Simulation summary

At the GAM level, Sb₃Se₂ (R3̄m) (-2.4% biaxial strain in the (0001) plane) (remark: doubtful) shows an energy relative to the unstrained cell of 5.154 meV/atom.
According to GFN1-xTB (tight binding), Ge₅Si (I4̄m2) (-0.8% biaxial strain in the (001) plane) has an energy relative to the unstrained cell of 1.071 meV/atom and a mean in-plane stress, positive in tension of -0.911 GPa.
At the DFT-r2SCAN level, β-Ga2O3 (C2/m) (+3% biaxial strain in the (010) plane) shows an energy relative to the unstrained cell of 21.30 meV/atom and a mean in-plane stress, positive in tension of 10.44 GPa.
According to r2SCAN+rVV10, SnCl₂ (C2/m) (-1.2% biaxial strain in the (100) plane) has an energy relative to the unstrained cell of 0.632 meV/atom and a mean in-plane stress, positive in tension of -0.311 GPa.
According to DFT-PBEsol, MgSiO₃ (C2/m) (+1.6% biaxial strain in the (001) plane) has an energy relative to the unstrained cell of 4.285 meV/atom and a mean in-plane stress, positive in tension of 4.511 GPa.
At the DFT (LDA) level, TiNH (F-43m) (+1.5% shear strain between [001] and [110]) shows an energy relative to the unstrained cell of -1.195 meV/atom and a shear stress of -0.268 GPa.
At the GFN1-xTB (tight binding) level, B₂NP (Pmc2₁) (+2.4% biaxial strain in the (001) plane) shows an energy relative to the unstrained cell of 18.01 meV/atom and a mean in-plane stress, positive in tension of 12.99 GPa.
According to DFT-PBEsol, CdBeSSe (Pmn2₁) (+2.4% biaxial strain in the (001) plane, other dimensions held) has an energy relative to the unstrained cell of 11.51 meV/atom and a mean in-plane stress, positive in tension of 3.586 GPa.
At the DFT-PBEsol level, GeSi₇ (P4̄3m) (-1.2% uniaxial strain along [111]) shows an energy relative to the unstrained cell of 1.586 meV/atom and a uniaxial stress, positive in tension of -2.076 GPa.
According to r2SCAN+rVV10, rhombohedral WS₂ (+1% uniaxial strain along [11-20]) has an energy relative to the unstrained cell of 1.284 meV/atom and a uniaxial stress, positive in tension of 2.312 GPa.
According to MACE-MPA-0 (machine-learned potential), Nb₅Ag (Cmmm) (+1.5% uniaxial strain along [100]) has an energy relative to the unstrained cell of 1.267 meV/atom and a uniaxial stress, positive in tension of 1.515 GPa.
According to PET-OMAD-S (machine-learned potential), LiIn₂SbTe₂ (I4̄m2) (+1.5% biaxial strain in the (110) plane, other dimensions held) has an energy relative to the unstrained cell of 2.628 meV/atom and a mean in-plane stress, positive in tension of 0.850 GPa.
According to r2SCAN+D3(BJ), YFI₂ (P6₃/mmc) (+3% biaxial strain in the (11-20) plane, other dimensions held) has an energy relative to the unstrained cell of 8.585 meV/atom and a mean in-plane stress, positive in tension of 1.446 GPa.
At the DFT-PBEsol level, ZnHgS2 (Pmn21) (-0.75% biaxial strain in the (001) plane) shows an energy relative to the unstrained cell of 0.648 meV/atom and a mean in-plane stress, positive in tension of -0.561 GPa.
At the DFT-r2SCAN level, NbAs (I4₁md) (-2% biaxial strain in the (110) plane) shows an energy relative to the unstrained cell of 18.37 meV/atom and a mean in-plane stress, positive in tension of -8.624 GPa.
According to DFT-HSE06, Au4SnSiBi4 (Pm) (+1.5% biaxial strain in the (001) plane) (remark: doubtful) has an energy relative to the unstrained cell of 2.019 meV/atom.